Calculations on the In$_{2}$GaAs$_{2}$Sb (11-20) surface (space group P3m1, No. 156) (6.5 Å film) with PBEsol yield an electron affinity of 4.58 eV.